Computed values

| Compound | Symmetry | Method | Reflectance dip wavelength [nm] | Reflectance at the dip [%] |
|---|---|---|---|---|
| Rh5Ta2Ti | Pbam | DFT (r2SCAN) | 520 | 51 |